Computed values

| Compound | System | Theory | Remark | CBM weight on F [%] | Energy of the minority-spin conduction band edge relative to the majority-spin edge [eV] |
|---|---|---|---|---|---|
| 2H-MoTe2 (P63/mmc) substitutionally doped with fluorine to 5.4×10²⁰ cm⁻³ (2.08% of the tellurium sites) | bulk layered material, dopants in the neutral charge state, periodically repeated, pristine-host r2SCAN+rVV10 cell, Cs (m) point symmetry at the dopant site, without SOC | r2SCAN on r2SCAN+rVV10 geometries | not checked against measurements; another form is close in energy, and other methods may prefer it | 0.7 | -0.001 |